{"compound": "CoNiCu", "space_group": "P3m1", "method": "EAM (force field)", "compression modulus [GPa]": 155}